DFT results

With r2SCAN+rVV10 with HSE06 band edges, we obtain for P63/mmc CuAlO2(10-10) on Pm-3m KZnF3(100) a valence band offset (film relative to the substrate) of 3.53 eV and a conduction band offset (film relative to the substrate) of 0.655 eV.
Calculations on Pm-3m KZnF3(110) on Fd-3m Si(110), fit 3 with r2SCAN+rVV10 with HSE06 band edges yield a valence band offset (film relative to the substrate) of -3.95 eV and a conduction band offset (film relative to the substrate) of 1.31 eV.
Calculations on an InSe (0001) (P6_3/mmc)/Tl2PtCl6 (111) heterostructure with r2SCAN+rVV10 with HSE06 band edges yield a valence band offset (film relative to the substrate) of 1.65 eV and a conduction band offset (film relative to the substrate) of 0.213 eV.
With r2SCAN+rVV10 with HSE06 band edges, we obtain for a MgH2 (101)/Te2O5 (001) heterostructure, fit 2 a valence band offset (film relative to the substrate) of 0.631 eV and a conduction band offset (film relative to the substrate) of 2.18 eV.
Calculations on a MgO (100)/MgAl2O4 (100) heterostructure with r2SCAN+rVV10 with HSE06 band edges yield a valence band offset (film relative to the substrate) of 1.92 eV and a conduction band offset (film relative to the substrate) of 1.34 eV.
With r2SCAN+rVV10 with HSE06 band edges, we obtain for R-3m NaScO2(0001) on P63/mmc WSe2(0001) a valence band offset (film relative to the substrate) of 0.138 eV and a conduction band offset (film relative to the substrate) of 4.51 eV.
With r2SCAN+rVV10 with HSE06 band edges, we obtain for a Si2N2O (110)/TiS2 (0001) heterostructure a valence band offset (film relative to the substrate) of -1.48 eV and a conduction band offset (film relative to the substrate) of 4.56 eV.
With r2SCAN+rVV10 with HSE06 band edges, we obtain for an YTaO4 (001)/WS2 (0001) heterostructure a valence band offset (film relative to the substrate) of -3.21 eV and a conduction band offset (film relative to the substrate) of 0.916 eV.